DFT results

CrRh5(010) in Cmmm, 22.4 Å thin film by SevenNet-l3i5 (machine-learned potential) => surface energy σ 2.07 J m⁻²
SrZnOTe in Cmc21, (100) surface, 8.5 Å film by r2SCAN+rVV10 (remark: doubtful: it includes the strain energy of another functional's geometry) => surface energy σ 0.56 J m⁻²